Simulation summary

Within r²SCAN, RuSi in Pm-3m, #221 (in tension along [221], other stresses relaxed) (remark: past the first instability in r2SCAN) is found to have a stiffness of the softest long-wavelength acoustic wave (at 7.5% tensile strain) of 61.2 GPa, a stiffness of the softest long-wavelength acoustic wave (at 10% tensile strain) of 48.7 GPa and a stiffness of the softest long-wavelength acoustic wave (at 15% tensile strain) of 22.1 GPa.

Within r²SCAN, Ru in P63/mmc, #194 (in biaxial tension in (11-20), equal strains in the plane, free along its normal) (remark: past the first instability in r2SCAN) is found to have a stiffness of the softest long-wavelength acoustic wave (at 8% biaxial strain) of 80.1 GPa and a stiffness of the softest long-wavelength acoustic wave (at 12% biaxial strain) of 19.6 GPa.

AlAs in F-43m, #216 (under a constant hydrostatic tension of 2 GPa, in tension along [111], other stresses relaxed, stress and strain counted from the hydrostatic state) was studied in r²SCAN, where its stiffness of the softest long-wavelength acoustic wave (at 15% tensile strain) equals 8.2 GPa.

Within r²SCAN, SiC in P63mc, #186 (6H polytype, in tension along [10-10], other stresses relaxed) is found to have a stiffness of the softest long-wavelength acoustic wave (at 15% tensile strain) of 97.3 GPa.

TiSi2 in Cmcm (C49 structure, axes a < c < b, in shear on (001) along [100], other stresses relaxed) was studied in r²SCAN (remark: past the first instability in r2SCAN), where its stiffness of the softest long-wavelength acoustic wave (at 17.5% shear strain) equals -128.3 GPa.

Within r²SCAN, InAs in F-43m, #216 (under a constant hydrostatic pressure of 8 GPa, in shear on (111) along [11-2], other stresses relaxed, stress and strain counted from the hydrostatic state) is found to have a stiffness of the softest long-wavelength acoustic wave (at 21% shear strain) of 5.2 GPa.

Within r²SCAN, SnAg3 in Pmmn, #59 (D0a structure, axes b < c < a, in shear on (001) along [010], other stresses relaxed) is found to have a stiffness of the softest long-wavelength acoustic wave (at 10.5% shear strain) of 4.8 GPa.

Within r²SCAN, BAs in F-43m, #216 (in uniaxial strain normal to (100), lateral lattice held) is found to have a stiffness of the softest long-wavelength acoustic wave (at 27% tensile strain) of 8.3 GPa.

Within r²SCAN, AlNi in Pm-3m, #221 (in shear on (001) along [100], other stresses relaxed) (remark: past the first instability in r2SCAN) is found to have a stiffness of the softest long-wavelength acoustic wave (at 19.2% shear strain) of 4.6 GPa.

HfC in Fm-3m (in tension along [110], other stresses relaxed) was studied in r²SCAN, where its stiffness of the softest long-wavelength acoustic wave (at 15% tensile strain) equals 40.1 GPa.